Benchmark for Nb2PdSe5 (C2/m)

### Band gap
| source | value | notes |
|---|---|---|
| r2SCAN | 0.00 eV | calculated |
| r²SCAN+rVV10 | 0.00 eV | calculated |
| HSE06 | 0.00 eV | calculated |
| lab | 0 eV | a metal, no gap |